1. B2NP (R3m): SevenNet-l3i5 (machine-learned potential) lowest optical-branch frequency at the BZ center (negative for an imaginary mode) 178.8 cm^-1